{"formula": "orthorhombic F2 H4 Hf1 K2", "sg": "#38", "xc": "rSCAN", "remark": "doubtful: it includes the strain energy of another functional's geometry", "formation energy per atom [eV atom⁻¹]": -1.52}
{"formula": "Hf3Ti2In3", "sg": "P63/mcm", "xc": "HSE12", "mean density of states in a window of roughly ±0.4 eV centred on EF [states/eV per atom]": 0.640}
{"formula": "tetragonal Cr5 P4", "sg": "#87", "case": "Mo_Cr defect (12-fold site), 1 in every 15 substituted", "xc": "HSE06 hybrid DFT", "mean density of states in a window of roughly ±0.4 eV centred on EF [states/eV per atom]": 0.341}
{"formula": "monoclinic Bi1 Cu1 Se3 Sr1", "sg": "#11", "xc": "optB88-vdW", "remark": "doubtful: it includes the strain energy of another functional's geometry", "formation energy per atom [eV atom⁻¹]": -0.87}
{"formula": "SrPb2F6", "sg": "Immm", "xc": "SevenNet-l3i5+D3(BJ) (machine-learned potential)", "lowest Γ-point phonon frequency excluding acoustic modes (imaginary reported as negative) [1/cm]": 55.54}
{"formula": "tetragonal Ag1 Cu2 Ni1", "sg": "#139", "xc": "PET-OMat-S (machine-learned potential)", "K0 [GPa]": 140}
{"formula": "Hf4CuGaC2", "sg": "P-6m2", "case": "Zn substituting for Cu, 1 in 4", "xc": "r2SCAN meta-GGA", "unit-cell parameter a [Å]": 3.264, "unit-cell parameter c [Å]": 13.80, "mean dopant-site bond length (CN = 6) [Å]": 2.861, "change in average atomic volume [%]": 0.893}
{"formula": "tetragonal Al1 Pd2 Sc1 Sr1", "sg": "#119", "case": "Ga_Al defect, 1 in every 5 substituted", "xc": "GGA-PBEsol", "mean density of states in a window of roughly ±0.4 eV centred on EF [states/eV per atom]": 0.710}
{"formula": "(010) monoclinic Nb1 O5 V1 surface", "sg": "#11", "case": "9.2 Å thin film", "xc": "HISS", "CBM depth below vacuum [eV]": 4.47}
{"formula": "trigonal Ba3 Mn1 O9 Sn2", "sg": "#164", "case": "neutral Mn_Sn defect, 30-atom supercell, elemental reference states", "xc": "r2SCAN+rVV10", "defect formation enthalpy ΔHf [eV]": 0.23}
{"formula": "orthorhombic Cr3 P3 Ta1 Ti2", "sg": "#38", "xc": "GGA-PBEsol", "K0 [GPa]": 238}
{"formula": "VPtSe3Te", "sg": "Pm", "xc": "HSE06+D3(BJ)", "remark": "doubtful: it includes the strain energy of another functional's geometry", "formation energy per atom [eV atom⁻¹]": -0.60}
{"formula": "tetragonal Hf2 Sc1 Ti1 Zr4", "sg": "#123", "xc": "r2SCAN meta-GGA", "mean density of states in a window of roughly ±0.4 eV centred on EF [states/eV per atom]": 1.400}
{"formula": "VSn", "sg": "I4/mmm", "case": "(001) surface, 22.3 Å film", "xc": "r2SCAN meta-GGA", "workfunction [eV]": 4.45}
{"formula": "(10-10) hexagonal Mg1 Sr5 surface", "sg": "#189", "case": "6.1 Å thin film", "xc": "BLYP", "calculated band-gap energy [eV]": 0.00}
{"formula": "hexagonal Ca2 Ge3 Pt1", "sg": "#191", "case": "Si_Ge defect, 1 in every 12 substituted", "xc": "r2SCAN meta-GGA", "unit-cell parameter a [Å]": 8.433, "unit-cell parameter c [Å]": 4.228, "mean dopant-site bond length (CN = 3) [Å]": 2.377, "change in average atomic volume [%]": -0.465}